{"compound": "ordered Ta0.5Nb0.5Au2", "space_group": "Cmmm", "method": "r²SCAN", "states at Fermi level with spin-orbit coupling [per eV per atom]": 0.58}
{"compound": "Y2AuZn7", "space_group": "P-4m2", "method": "r²SCAN", "states at Fermi level with spin-orbit coupling [per eV per atom]": 0.50}
{"compound": "lithium protactinium selenide (Li3Pa3Se8)", "space_group": "R-3m", "method": "r2SCAN+rVV10", "states at Fermi level with spin-orbit coupling [per eV per atom]": 0.65}
{"compound": "Pd-Pt-Al compound Pd8PtAl2", "space_group": "C2/m", "method": "r²SCAN", "states at Fermi level with spin-orbit coupling [per eV per atom]": 0.74}
{"compound": "Ni5Rh6Ir", "space_group": "Cmmm", "method": "r²SCAN", "states at Fermi level with spin-orbit coupling [per eV per atom]": 1.12, "cohesive energy with spin-orbit coupling [eV/atom]": 5.03}
{"compound": "Cl7 I1 Pu3", "space_group": "P3m1", "method": "r2SCAN+rVV10", "states at Fermi level with spin-orbit coupling [per eV per atom]": 0.71}
{"compound": "Y-Pt-Zn compound Y2PtZn", "space_group": "P2_1/m", "method": "r²SCAN", "states at Fermi level with spin-orbit coupling [per eV per atom]": 0.71, "cohesive energy with spin-orbit coupling [eV/atom]": 4.57}
{"compound": "ErOs2", "space_group": "P63/mmc", "method": "r²SCAN", "states at Fermi level with spin-orbit coupling [per eV per atom]": 0.97}
{"compound": "Ni-Pt compound Ni4Pt7", "space_group": "P-1", "method": "r²SCAN", "states at Fermi level with spin-orbit coupling [per eV per atom]": 0.91, "cohesive energy with spin-orbit coupling [eV/atom]": 5.01}
{"compound": "La-Au-Zn compound LaAu5Zn", "space_group": "I-4m2", "method": "r²SCAN", "states at Fermi level with spin-orbit coupling [per eV per atom]": 0.37}
{"compound": "Mg2Ag3Sn2", "space_group": "Immm", "method": "r²SCAN", "states at Fermi level with spin-orbit coupling [per eV per atom]": 0.31}
{"compound": "YHfIr2", "space_group": "P4/mmm", "method": "r²SCAN", "states at Fermi level with spin-orbit coupling [per eV per atom]": 0.56, "cohesive energy with spin-orbit coupling [eV/atom]": 6.67}
{"compound": "Co2IrAl4", "space_group": "R-3m", "method": "r²SCAN", "states at Fermi level with spin-orbit coupling [per eV per atom]": 0.59, "cohesive energy with spin-orbit coupling [eV/atom]": 4.83}
{"compound": "lanthanum platinum arsenide (LaPt3As)", "space_group": "I4mm", "method": "r²SCAN", "states at Fermi level with spin-orbit coupling [per eV per atom]": 0.45}
{"compound": "sodium thallium copper fluoride (Na4TlCu3F12)", "space_group": "Im-3", "method": "r2SCAN+U", "states at Fermi level with spin-orbit coupling [per eV per atom]": 0.76}
{"compound": "Bi1 La4 S2 Sb1", "space_group": "P2/m", "method": "r2SCAN+rVV10", "states at Fermi level with spin-orbit coupling [per eV per atom]": 0.48}